First-principles data

Sr$_{2}$Cu$_{3}$InGa$_{4}$ intermetallic (P$\bar{4}$m2, no. 115) | r2SCAN | interband contribution to ε$_{2}$ at 3 eV 8.5 | interband contribution to ε$_{2}$ at 5 eV 5.5
Ba4Se3Br (I4/mmm) | r2SCAN+rVV10 | unscreened Drude plasma energy 2.89 eV | smallest eigenvalue of the unscreened plasma frequency tensor 2.69 eV | energy of the lowest-lying plasmon 1.40 eV | width of the transparent window on the high-energy side of the plasmon 1.89 eV | solar absorptivity of the opaque material 70 % | daylight transmittance of a 10 nm film 97 %